With optB88-vdW//rev-vdW-DF2, we obtain for H2 adsorbed on a (10-15) ruthenium surface already carrying 2.4 acetylacetonate groups per square nanometer (1.69 nm² cell, acac: acetylacetonate) (remark: the same calculation in rev-vdW-DF2 missed its lab check on clean surfaces; it may split as it lands) a surface binding energy of the adsorbate, E_b (negative if bound) of -0.45 eV.
Calculations on the band of the Cu-O stretch of O bonded to Cu and Mo (one mode per cell) at the reacting site after the step MoO2Cl2 → MoO2Cl* + Cl* on bare Cu(100) (1.0 nm² cell) with r²SCAN+rVV10 (remark: such values missed their lab check in r2SCAN+rVV10; the product may have lower forms) yield a harmonic wavenumber of 324 cm⁻¹.
With r2SCAN, we obtain for an O atom (bonded to 2 In and 1 Ga; to 2 In, 1 Ga and 1 Zn without the defect; 2.74 Å from the defect) at an O vacancy (charge 0; the missing O was bonded to 1 Ga and 2 Zn; nearest metals Ga at 1.4 Å, Zn at 1.5 Å, Zn at 2.1 Å, Zn at 3.1 Å and In at 3.5 Å) in amorphous In-Ga-Zn-O (In:Ga:Zn = 2:1:3) (remark: not checked against measurements; a learned potential made the glass; with the core hole its sign may differ) an initial-state O 1s core-level shift (CLS) from the mean O binding energy in the defect-free film of 0.02 eV and an initial-state oxygen 1s core-electron binding energy minus that of the same atom without the defect of -0.39 eV.
Calculations on CuI [F-43m, #216] (in tension along [111], other stresses relaxed) with r2SCAN yield a σ_true at 1% tensile strain of 0.59 GPa, a σ_true at 2.5% tensile strain of 1.45 GPa, a σ_true at 5% tensile strain of 2.88 GPa, a σ_true at 7.5% tensile strain of 4.29 GPa, a σ_true at 10% tensile strain of 5.55 GPa and a σ_true at 12.5% tensile strain of 6.66 GPa.
With r²SCAN+rVV10, we obtain for the band of the O-H stretch of weakly hydrogen-bonded OH bonded to Ga (the higher in wavenumber of 2 such; one mode per cell) on GaN(0001), with OH on three in four of the top Ga atoms and H2O on the rest (1.0 nm² cell) (remark: not checked against measurements; the slab has an unscreened polarization field) an I_IR per cell (E ⊥ surface) of 5.9 km/mol.
With r²SCAN ΔSCF on HSE06 geometries, we obtain for a Si atom (bonded to 2 O at 1.61 to 1.62 Å and 2 Si at 2.31 to 2.35 Å; bonded to the added O; 0.9 Å into the Si from the interface) at interstitial O (charge 0; 0.3 Å into the Si from the interface) in a stack of SiO2 on (110)-oriented Si (remark: atoms' shifts narrowly missed their lab check; one small model of the interface; the frozen core made Si's shifts 12% too large in test molecules) a ΔBE (Si 2p, same atom, with defect minus without) of 0.60 eV.
Calculations on the recoil ejection of HfCl from the surface of reconstructed bare monoclinic HfO2(001) with O then replaced by 2 Cl at 2.8 per nm² (kick along the outward normal to the group HfCl as a whole with ligands that it shared with its neighbours, which has 4 Hf-O, 1 Hf-Cl and 1 Cl-Hf bonds to the surface and whose Hf lies 3.39 Å below the highest atom, 1.06 nm² cell at 0 K, one trajectory after a recoil of 17.78 eV, the departing fragment being the kicked atoms with any ligands that hung on them, less any that have broken away) with r²SCAN molecular dynamics (remark: may be off, as the trajectory didn't conserve energy well) yield a F_max, restoring force on the departing fragment of 7.83 eV/Å and a Δz of the departing fragment at the maximum restoring force of 0.83 Å.
With DD-PBE0 on HSE06 geometries, we obtain for Ag substituting for Ti in rutile TiO2 (charge 0, spin 1/2, about D2h symmetry, nucleus: O with 2 Ti at 1.92 to 2.01 Å and 1 Ag at 2.01 Å, 2.01 Å from the atom with the most spin, mean of 4 alike) (remark: this charge is never the stable one) a ¹⁷O isotropic hyperfine coupling constant of -11.7 MHz, a ¹⁷O anisotropic HFCC A_aniso (A∥ = A_iso + 2A_aniso) of -6.39 MHz, a ¹⁷O nuclear quadrupole coupling e²Qq/h of -8.28 MHz and a N↑ − N↓ in the atom's Voronoi cell of 0.036 electrons.